Calculated properties

Formula  Symmetry  System  Theory  Remark  Magnetic moment [μ_B/atom]
VCrIrB2  Cmcm  -  PBE  -  0.16
NiPd  R-3m  on the lattice of NiCu  r2SCAN  -  0.52
Cu₂HfVO₄  P4/mmm, No. 123  pressure: 16 GPa  revPBE  -  0.29
ScBiFe₂O₆  R3, No. 146  -  PBE  -  0.60
FeCoP  Amm2, No. 38  -  RPBE  -  0.70
Bi₂FeAlO₆  R3, No. 146  -  RPBE  not the ground state  0.50
Mn₂Ni₄ZnGe  C2/m, No. 12  +2.4% uniaxial deformation along [001]  SCAN  -  1.14
CoTi  Pm3̄m, No. 221  fixed CoAl cell  PBEsol  doubtful  0.15
MnFePd  P3m1  -  LDA  not the ground state  2.03
VSnS₄  P3̄m1, No. 164  -  PBE+rVV10L  -  0.17
Sr₃Co₁₁B₄  P6/mmm, No. 191  -  PBE  -  0.50
Mn2NiGaN  P4/mmm  +1.8% shear strain between [001] and [100]  LDA  -  0.58
GdYSi₄  I4̄m2, No. 119  -  LDA  -  1.13
FeMoSi₂  P2₁, No. 4  +2% biaxial strain in (001), no Poisson relaxation  PBEsol  -  0.14
Nb₂Co₂CuAg  Pmma, No. 51  -  PBEsol  -  0.17
Fe₄AsPCl₂  P4mm, No. 99  magnetic ordering: ferromagnetic  PBE+D3(BJ)  -  1.11